First-principles data

Calculations on an O atom (bonded to 2 In and 1 Ga; to 3 In and 1 Ga without the defect; 2.61 Å from the defect) at interstitial H (charge +1; as a hydroxyl; nearest metals Ga at 2.4 Å, In at 2.6 Å, In at 2.7 Å, In at 2.9 Å and Ga at 3.1 Å) in amorphous InGaO_x (In/Ga = 1/2) with DFT-r2SCAN (remark: such values missed their lab check; a learned potential made the glass) yield a ¹⁷O QCC (C_Q) of 5.41 MHz and an asymmetry parameter η of the electric field gradient tensor of 0.12. Calculations on an O atom (of a hydroxyl; neighbours Ga at 2.05 Å (which has 6 O), In at 2.15 Å (6 O); H at 0.973 Å; 0.97 Å from the defect) at interstitial H (charge +1; as a hydroxyl; nearest metals Ga at 2.2 Å, In at 2.6 Å, In at 3.0 Å, Ga at 3.1 Å and In at 3.2 Å) in amorphous In-Ga oxide (In:Ga = 3:1) with LAK on r2SCAN geometries (remark: such values missed their lab check; a learned potential made the glass; the sign means little, as η is near 1) yield a ¹⁷O QCC (C_Q) of -6.07 MHz and an asymmetry parameter η of the electric field gradient tensor of 0.92. Calculations on an O atom (bonded to 1 In and 2 Ga; 2.61 Å from the defect) at interstitial H (charge -1; as H on metal; nearest metals Ga at 1.6 Å, In at 2.1 Å, Ga at 3.0 Å, Ga at 3.0 Å and Ga at 3.3 Å) in amorphous InGaO_x (In/Ga = 1/5) with LAK on r2SCAN geometries (remark: such values missed their lab check; a learned potential made the glass; usually not the lowest form at this charge) yield a ¹⁷O QCC (C_Q) of 3.81 MHz. Calculations on an O atom (bonded to 3 Ga; 3.20 Å from the defect) at interstitial H (charge +1; as a hydroxyl; nearest metals Ga at 2.5 Å, Ga at 2.5 Å, Ga at 3.3 Å, Zn at 3.4 Å and Ga at 3.5 Å) in amorphous In-Ga-Zn oxide (In:Ga:Zn = 1:3:2) with DFT-r2SCAN (remark: such values missed their lab check; a learned potential made the glass) yield a ¹⁷O QCC (C_Q) of 5.88 MHz and an asymmetry parameter η of the electric field gradient tensor of 0.29. Calculations on an O atom (bonded to 3 In; 3.18 Å from the defect) at an O vacancy holding one H (charge -1; as H on metal; the missing O was bonded to 2 In and 2 Ga; nearest metals Ga at 1.6 Å, Ga at 1.7 Å, In at 2.5 Å, In at 2.9 Å and In at 3.5 Å) in a-InGaZnO (In:Ga:Zn = 3:2:1) with DFT-r2SCAN (remark: such values missed their lab check; a learned potential made the glass; metals trap two of the electrons, and in HSE06 such forms are almost never as stable as charge +1; includes a lasting rearrangement of the glass) yield a ¹⁷O QCC (C_Q) of 5.13 MHz and an asymmetry parameter η of the electric field gradient tensor of 0.39. Calculations on an O atom (bonded to 2 In and 1 Ga; 3.53 Å from the defect) at interstitial H (charge -1; as a hydroxyl; nearest metals Ga at 2.4 Å, In at 2.5 Å, In at 2.6 Å, Ga at 2.6 Å and Ga at 2.8 Å) in amorphous InGaO_x (In/Ga = 1/1) with HSE06 on r2SCAN geometries (remark: such values missed their lab check; a learned potential made the glass; it may ionize in a larger cell; metals trap two of the electrons, and in HSE06 such forms are almost never as stable as charge +1; includes a lasting rearrangement of the glass) yield a ¹⁷O QCC (C_Q) of 5.88 MHz. Calculations on an O atom (bonded to 3 Ga; 3.05 Å from the defect) at interstitial H (charge +1; as a hydroxyl; nearest metals Ga at 2.4 Å, Ga at 2.6 Å, Zn at 2.6 Å, Ga at 2.6 Å and Zn at 3.2 Å) in amorphous GaZnO_x (Ga/Zn = 2/1) with LAK on r2SCAN geometries (remark: such values missed their lab check; a learned potential made the glass) yield a ¹⁷O QCC (C_Q) of 4.00 MHz. With r2SCAN with semicore states, we obtain for an O atom (bonded to 3 Zn at 1.88 to 1.93 Å) in amorphous GaZnO_x (Ga/Zn = 1/2) (defect-free quenched configuration #4) (remark: such values missed their lab check; a learned potential made the glass) a ¹⁷O QCC (C_Q) of 5.09 MHz. Calculations on an O atom (bonded to 3 In and 1 Ga; 3.66 Å from the defect) at two interstitial H from a split H2 (charge 0; as one H on metal and a hydroxyl; the metals nearest to either H are Zn at 1.9 Å, In at 1.9 Å, Ga at 2.4 Å, In at 2.5 Å and Zn at 3.2 Å) in amorphous InGaZnO4 of low density (4.75 g/cm³) with DFT-r2SCAN (remark: such values missed their lab check; a learned potential made the glass) yield a ¹⁷O QCC (C_Q) of -2.64 MHz and an asymmetry parameter η of the electric field gradient tensor of 0.53. Calculations on an O atom (of a hydroxyl; neighbours Zn at 1.93 Å (which has 4 O), Zn at 2.19 Å (5 O), In at 2.44 Å (6 O); H at 0.986 Å; 0.99 Å from the defect) at interstitial H (charge -1; as a hydroxyl; nearest metals Zn at 2.5 Å, Zn at 2.6 Å, In at 2.7 Å, In at 2.8 Å and In at 2.9 Å) in amorphous InZnO_x (In/Zn = 2/1) with LAK on r2SCAN geometries (remark: such values missed their lab check; a learned potential made the glass; metals trap two of the electrons, and in HSE06 such forms are almost never as stable as charge +1; includes a lasting rearrangement of the glass) yield a ¹⁷O QCC (C_Q) of -4.72 MHz and an asymmetry parameter η of the electric field gradient tensor of 0.69. Calculations on an O atom (bonded to 2 In and 1 Zn; 3.63 Å from the defect) at interstitial H (charge +1; as a hydroxyl; nearest metals Zn at 2.4 Å, Zn at 2.5 Å, Zn at 2.5 Å, In at 2.6 Å and In at 3.0 Å) in a-InGaZnO (In:Ga:Zn = 2:1:2) with DFT-r2SCAN (remark: such values missed their lab check; a learned potential made the glass; includes a lasting rearrangement of the glass) yield a ¹⁷O QCC (C_Q) of 5.27 MHz and an asymmetry parameter η of the electric field gradient tensor of 0.61. With DFT-r2SCAN, we obtain for an O atom (neighbours Zn at 1.94 Å (which has 4 O), Ga at 1.99 Å (4 O), Zn at 2.09 Å (4 O), In at 2.16 Å (5 O); 2.35 Å from the defect) at an O vacancy holding one H (charge +1; as H on metal; the missing O was bonded to 2 Ga and 2 Zn; nearest metals Ga at 1.8 Å, Ga at 1.9 Å, Zn at 2.5 Å, Zn at 2.7 Å and Zn at 3.3 Å) in amorphous In-Ga-Zn oxide (In:Ga:Zn = 1:1:4) (remark: such values missed their lab check; a learned potential made the glass; includes a lasting rearrangement of the glass) a ¹⁷O QCC (C_Q) of 2.31 MHz and an asymmetry parameter η of the electric field gradient tensor of 0.72. Calculations on an O atom (bonded to 1 In, 1 Ga and 2 Zn; 3.43 Å from the defect) at interstitial H (charge -1; as a hydroxyl; nearest metals Ga at 2.5 Å, Ga at 2.5 Å, Ga at 2.8 Å, In at 2.8 Å and In at 3.0 Å) in a-InGaZnO (In:Ga:Zn = 1:2:1) with LAK on r2SCAN geometries (remark: such values missed their lab check; a learned potential made the glass; it may ionize in a larger cell; metals trap two of the electrons, and in HSE06 such forms are almost never as stable as charge +1; includes a lasting rearrangement of the glass; the sign means little, as η is near 1) yield a ¹⁷O QCC (C_Q) of -3.49 MHz. With DFT-r2SCAN, we obtain for an O atom (bonded to 1 In, 2 Ga and 1 Zn; 2.60 Å from the defect) at interstitial H (charge -1; as H on metal; nearest metals In at 1.9 Å, In at 1.9 Å, In at 2.8 Å, Ga at 3.0 Å and Ga at 3.1 Å) in a-InGaZnO (In:Ga:Zn = 2:3:1) (remark: such values missed their lab check; a learned potential made the glass; usually not the lowest form at this charge; includes a lasting rearrangement of the glass) a ¹⁷O QCC (C_Q) of -2.16 MHz and an asymmetry parameter η of the electric field gradient tensor of 0.29. With HSE06 on r2SCAN geometries, we obtain for an O atom (bonded to 2 In and 1 Ga; 3.71 Å from the defect) at interstitial H (charge +1; as a hydroxyl; nearest metals Ga at 2.3 Å, Ga at 2.6 Å, In at 2.7 Å, Zn at 3.0 Å and Ga at 3.2 Å) in a-InGaZnO (In:Ga:Zn = 1:4:1) (remark: such values missed their lab check; a learned potential made the glass) a ¹⁷O QCC (C_Q) of 5.01 MHz. With HSE06 on r2SCAN geometries, we obtain for an O atom (bonded to 3 In and 1 Zn; 3.13 Å from the defect) at an O vacancy with one H 2.7 Å away (charge -1; as H on metal; the missing O was bonded to 2 In and 1 Ga; the metals nearest to the vacant site are In at 1.5 Å, Ga at 1.7 Å, In at 2.9 Å, Zn at 3.2 Å and In at 3.3 Å) in amorphous In-Ga-Zn oxide (In:Ga:Zn = 3:1:1) (remark: such values missed their lab check; a learned potential made the glass; metals trap two of the electrons, and in HSE06 such forms are almost never as stable as charge +1; includes a lasting rearrangement of the glass) a ¹⁷O QCC (C_Q) of 2.65 MHz.